- rhombohedral Ba3Sr2Mg2 (No. 166): DFT (r2SCAN) net magnetic moment 0.0 μB per atom